{"formula": "ScCuSb", "sg": "#156", "xc": "r2SCAN", "atomic volume [A^3/atom]": 19}